Formula & Space group & Case & Theory & Result \\
\hline
Ca$_{2}$Al$_{3}$Si$_{4}$ & P2$_{1}$ & neutral V$_{\mathrm{Al}}$ (7-fold site), periodic cell with 36 atoms & HSE06 & mean density of states in a window of roughly ±0.4 eV centred on E$_{F}$ 0.274 states/eV per atom \\
BaSrSbCl & R3m & - & HSE06 & calculated electronic band gap 1.65 eV \\